First-principles data

ZrNb3C2N2 [Pmmm]
functional: DFT (LDA)
remark: doubtful: it includes the strain energy of another functional's geometry
formation enthalpy: -1.20 eV/atom

cotunnite (PbCl2)
functional: DD-r²SCANH
calculated minimum direct band gap: 5.700 eV
experimental value: band gap 4.88 eV (orthorhombic, 298 K)

tetragonal HfZrGe2O8 [I-4, tetragonal]
functional: PET-MAD-S 1.6 (machine-learned potential)
compression modulus: 228 GPa

tetragonal ScHfP2 [I4_1/amd, tetragonal]
functional: DFT-r2SCAN
N(E) within ~0.2 eV of E_F: 0.323 states/eV per atom

infinite-layer LaNiO2, -2.4% biaxial strain in (001), no Poisson relaxation
functional: DFT-PBEsol
average nearest-neighbor distance: 2.054 Å
d_min(Ni–first shell): 1.896 Å
maximum first-shell Ni–neighbour separation r_max: 1.896 Å

PtPdPb [C2/m]
functional: DFT-r2SCAN
average nearest-neighbor distance at the 12-coordinate Pb site: 3.006 Å

monoclinic AgAl3 [C2/c, monoclinic]
functional: AM05
N(E) within ~0.2 eV of E_F: 0.355 states/eV per atom

tetragonal AgAuInBS4 [I-4, tetragonal]
functional: DFT-PBEsol
cell volume per atom: 19.5 Å^3/atom